Calculated properties

AlN, Co(Al) center, charge -1, spin 3/2, about C3v symmetry, nucleus: N with 3 Al at 1.84 Å and 1 Co at 2.03 Å, 2.03 Å from the atom with the most spin / r2SCAN on HSE06 geometries (remark: in a test radical the isotropic part was over 25% off the all-electron value) / isotropic hyperfine parameter A_iso of ¹⁴N 4.71 MHz / ¹⁴N dipolar HFCC A_dip (A∥ = A_iso + 2A_dip) 0.95 MHz
beta-Si3N4, Mg(Si)-B(Si) associate, charge 0, spin 1/2, about C1 symmetry, nucleus: N with 1 N at 1.44 Å and 3 Si at 1.88 to 2.03 Å, 1.44 Å from the atom with the most spin / r2SCAN on HSE06 geometries (remark: in a test radical the isotropic part was over 25% off the all-electron value) / isotropic hyperfine parameter A_iso of ¹⁴N 0.85 MHz / ¹⁴N dipolar HFCC A_dip (A∥ = A_iso + 2A_dip) 3.15 MHz
GaN, Nb(Ga) center, charge 0, spin 1, about C3v symmetry, nucleus: N with 3 Ga at 1.93 to 1.94 Å and 1 Nb at 2.07 Å, 2.07 Å from the atom with the most spin, mean of 3 alike / PBEsol on HSE06 geometries / isotropic hyperfine parameter A_iso of ¹⁴N -1.47 MHz / ¹⁴N dipolar HFCC A_dip (A∥ = A_iso + 2A_dip) 0.60 MHz / quadrupolar coupling constant CQ for nitrogen-14 -1.39 MHz / Voronoi atomic spin population ρ 0.062 electrons
zincblende BN, v(B)-C(B) associate, charge -1, spin 1/2, about Cs symmetry, nucleus: N with 3 B at 1.51 to 1.52 Å, with the most spin / hybrid DFT (HSE06) / isotropic hyperfine parameter A_iso of ¹⁴N 55.2 MHz / ¹⁴N dipolar HFCC A_dip (A∥ = A_iso + 2A_dip) 35.2 MHz / quadrupolar coupling constant CQ for nitrogen-14 2.56 MHz / EFG asymmetry (Vxx − Vyy)/Vzz 0.03 / Voronoi atomic spin population ρ 0.661 electrons / PAW-sphere s spin population of the atom 0.028 electrons
Si2N2O (space group Cmc21), Ni on Si's site, charge -1, spin 3/2, about C1 symmetry, nucleus: N with 2 Si at 1.68 Å and 1 Ni at 1.88 Å, 1.88 Å from the atom with the most spin, mean of 2 alike / r2SCAN on HSE06 geometries (remark: in a test radical the isotropic part was over 25% off the all-electron value) / isotropic hyperfine parameter A_iso of ¹⁴N 13.9 MHz / ¹⁴N dipolar HFCC A_dip (A∥ = A_iso + 2A_dip) 2.08 MHz
hexagonal La2O3 (space group P-3m1), N on O's site next to N on O's site, charge +2, spin 1, on the O site with 6 La at a mean 2.73 Å and the O site with 4 La at a mean 2.39 Å, about Cs symmetry, nucleus: N with 1 N at 1.26 Å and 3 La at 2.46 to 2.61 Å, part of the defect, 1.26 Å from the atom with the most spin / PBEsol on HSE06 geometries / isotropic hyperfine parameter A_iso of ¹⁴N 3.68 MHz / ¹⁴N dipolar HFCC A_dip (A∥ = A_iso + 2A_dip) -9.35 MHz / Voronoi atomic spin population ρ 0.752 electrons
α-Al2O3 (space group R-3c), N(O)-Ca(Al) associate, charge -1, spin 1/2, about C1 symmetry, nucleus: N with 3 Al at 1.86 to 1.96 Å and 1 Ca at 2.31 Å, part of the defect and with the most spin / PBEsol on HSE06 geometries / isotropic hyperfine parameter A_iso of ¹⁴N 17.4 MHz / ¹⁴N dipolar HFCC A_dip (A∥ = A_iso + 2A_dip) 36.3 MHz / quadrupolar coupling constant CQ for nitrogen-14 5.64 MHz / Voronoi atomic spin population ρ 0.788 electrons